First-principles data

ordered In<sub>0.5</sub>Al<sub>0.5</sub>P (#115), Mo-for-In substitution
functional: r2SCAN with HSE06 band edges
highest stable charge q: 1 e
lower end of the stable charge-state range: -1 e

ordered Mg<sub>0.25</sub>Zn<sub>0.75</sub>Se (#215), Ru-for-Mg substitution, ordered phase of the alloy
functional: DD-RSH-CAM
highest stable charge q: 2 e
lower end of the stable charge-state range: -1 e

ordered Ga<sub>0.75</sub>Al<sub>0.25</sub>P (#215), Si-for-Al substitution, ordered phase of the alloy
functional: DFT-HSE06
remark: this method missed its lab check
highest stable charge q: 1 e
lower end of the stable charge-state range: 0.00 e